compound; symmetry; system; experiment; method; remark; result
Na3LiS4; P-3m1; -; -; HSE06@PBE; -; calculated band gap 2.4 eV
tsumoite (bismuth monotelluride); -; +2.4% biaxial strain in the (0001) plane; "unstrained BiTe (P-3m1): a = 6.47 Å (298 K); unstrained BiTe (tsumoite, hexagonal, P-3m1): density = 8.16 g/cm³"; PBE+D3(BJ); -; "lattice constant a 4.532 Å; lattice constant c 23.20 Å; density 8.130 g/cm³; mean distance to the nearest neighbour 3.123 Å; shortest distance from Te to its first shell of neighbours 3.094 Å; longest distance from Te to its first shell of neighbours 3.271 Å"
Pd (palladium); -; -; shear modulus = 48 GPa (polycrystal, 298 K), Young's modulus = 117 GPa (99.5% purity), C11 = 227.1 GPa (single crystal, 300 K), C12 = 173 GPa (fcc); PBEsol; -; "density of states within about 0.2 eV of the Fermi level 2.144 states/eV per atom; mean Fermi velocity 2.951 10⁵ m/s; shear modulus (Hill average) 52.78 GPa; Young's modulus (Hill average) 145.9 GPa; elastic constant C11 245.5 GPa; elastic constant C12 185.8 GPa"
VTiSi₄; Amm2; -; -; PBEsol; -; density of states within about 0.2 eV of the Fermi level 0.514 states/eV per atom
Li₂InSn; Fm3̄m; at 6 GPa; -; PBEsol; doubtful; mean Fermi velocity 11.83 10⁵ m/s
Y₅AlP₆; P6̄m2; -; -; PBEsol; -; formation energy -1.1 eV/atom
WMoO₅; Amm2; +3.6% biaxial strain in the (001) plane; -; PBEsol; -; "density of states within about 0.2 eV of the Fermi level 0.495 states/eV per atom; energy relative to the unstrained cell 50.69 meV/atom; mean in-plane stress, positive in tension 15.84 GPa"
GeY2Sb2Te7; P3m1; -; -; LDA; -; calculated band gap 0.5 eV